Calculated properties

| Crystal | Space group | Theory | Remark | Result |
|---|---|---|---|---|
| BaSrIrGa | R3m | r2SCAN+rVV10 | - | elastic constant (C11) 63.1 GPa; elastic constant (C12) 39.6 GPa; elastic constant (C13) 9.5 GPa; elastic constant (C33) 29.7 GPa; elastic constant (C44) 3.0 GPa; elastic constant (C14) 1.5 GPa |
| C5H15NO7P2 | P-1 | r2SCAN+rVV10 | - | elastic constant (C44) 13.8 GPa; elastic constant (C55) 7.5 GPa; elastic constant (C66) 8.8 GPa; elastic constant (C14) -3.5 GPa; elastic constant (C15) 3.3 GPa; elastic constant (C16) 1.6 GPa |
| monoclinic Ba3Ga2Sn4 | C2/m | r²SCAN | - | elastic constant (C44) 42.9 GPa; elastic constant (C55) 26.8 GPa; elastic constant (C66) 19.8 GPa; elastic constant (C15) -14.6 GPa; elastic constant (C25) 4.9 GPa; elastic constant (C35) -2.5 GPa |
| orthorhombic Ba2BiInSe5 | Cmc2_1 | r2SCAN+rVV10 | - | elastic constant (C44) 18.0 GPa; elastic constant (C55) 34.4 GPa; elastic constant (C66) 22.9 GPa |
| tetragonal NiRh3In4 | I4/mmm | r²SCAN | elastically unstable | elastic constant (C11) 254 GPa; elastic constant (C12) 88.5 GPa; elastic constant (C13) 140 GPa; elastic constant (C33) 210 GPa; elastic constant (C44) 77.3 GPa; elastic constant (C66) -14.4 GPa |
| monoclinic La3Ni2 | C2/m | r²SCAN | - | elastic constant (C11) 65.4 GPa; elastic constant (C12) 33.4 GPa; elastic constant (C13) 23.6 GPa; elastic constant (C22) 76.7 GPa; elastic constant (C23) 30.3 GPa; elastic constant (C33) 61.3 GPa |
| FeAu2ScO6 | C2/c | r2SCAN+U | - | elastic constant (C46) 30.1 GPa |
| monoclinic Ba2Mg3F10 | C2/m | r²SCAN | - | elastic constant (C44) 46.6 GPa; elastic constant (C55) 34.3 GPa; elastic constant (C66) 42.1 GPa; elastic constant (C15) -3.1 GPa; elastic constant (C25) 2.7 GPa; elastic constant (C35) 7.1 GPa |
| cubic Rb2PbCl6 | Fm-3m | r2SCAN+rVV10 | - | elastic constant (C11) 26.0 GPa; elastic constant (C12) 14.0 GPa; elastic constant (C44) 12.2 GPa |
| orthorhombic WCr | Imma | r²SCAN | - | elastic constant (C44) 169 GPa; elastic constant (C55) 115 GPa; elastic constant (C66) 114 GPa |
| triclinic Ba2Cu2NiF12 | P-1 | r2SCAN+U | - | elastic constant (C11) 91.3 GPa; elastic constant (C12) 49.4 GPa; elastic constant (C13) 43.9 GPa; elastic constant (C22) 121 GPa; elastic constant (C23) 44.9 GPa; elastic constant (C33) 75.9 GPa |
| C2H9Ag2N2S3Sb | Pc | r2SCAN+rVV10 | - | elastic constant (C11) 37.2 GPa; elastic constant (C12) 22.4 GPa; elastic constant (C13) 17.3 GPa; elastic constant (C22) 53.3 GPa; elastic constant (C23) 17.2 GPa; elastic constant (C33) 39.9 GPa |